Calculations on CaPtIn2 (Cmcm) with r2SCAN, for the best-conducting or the mean polarisation yield an energy of the lowest plasmon for the best-conducting or the mean polarisation of 12.05 eV.

Calculations on ScNiSi3 (Cmmm) with r2SCAN+rVV10, for the best-conducting or the mean polarisation yield an energy of the lowest plasmon for the best-conducting or the mean polarisation of 18.34 eV.

With r2SCAN, for the best-conducting or the mean polarisation, we obtain for Li4MgGa (P6/mmm) an energy of the lowest plasmon for the best-conducting or the mean polarisation of 3.00 eV.

Calculations on LiAl3 (I4/mmm) with r2SCAN, for the best-conducting or the mean polarisation yield an energy of the lowest plasmon for the best-conducting or the mean polarisation of 14.82 eV.

With r2SCAN+rVV10, for the best-conducting or the mean polarisation, we obtain for Cs2AgCl4 (I4/mmm) an energy of the lowest plasmon for the best-conducting or the mean polarisation of 1.53 eV.

Calculations on LiPd6ZnIn4 (P-3m1) with r2SCAN, for the best-conducting or the mean polarisation (remark: above a zero of ε1 at 2.67 eV that is too damped to count) yield an energy of the lowest plasmon for the best-conducting or the mean polarisation of 11.79 eV.

Calculations on MgHgIn (I4mm) with r2SCAN, for the best-conducting or the mean polarisation yield an energy of the lowest plasmon for the best-conducting or the mean polarisation of 10.31 eV.

Calculations on WO2F (P4/mmm) with r2SCAN+rVV10, for the best-conducting or the mean polarisation yield an energy of the lowest plasmon for the best-conducting or the mean polarisation of 2.79 eV.

With r2SCAN, for the best-conducting or the mean polarisation, we obtain for Li3Sn (P3m1) (remark: above a zero of ε1 at 1.23 eV that is too damped to count) an energy of the lowest plasmon for the best-conducting or the mean polarisation of 12.05 eV.

Calculations on AgSn5As3P (R3m) with r2SCAN, for the best-conducting or the mean polarisation yield an energy of the lowest plasmon for the best-conducting or the mean polarisation of 15.90 eV.

Calculations on BaAs (Fm-3m) with r2SCAN+rVV10, for the best-conducting or the mean polarisation yield an energy of the lowest plasmon for the best-conducting or the mean polarisation of 1.79 eV.

Calculations on Zr3BeC3 (R3m) (wavelength: 633, thickness: 10) with PBE, for the best-conducting or the mean polarisation yield an energy of the lowest plasmon for the best-conducting or the mean polarisation of 19.49 eV.